Simulation summary

According to r2SCAN, Hf2WCr2Mo (space group C2/m) has a mean distance from the Hf site to its 16 nearest neighbours of 3.067 Å.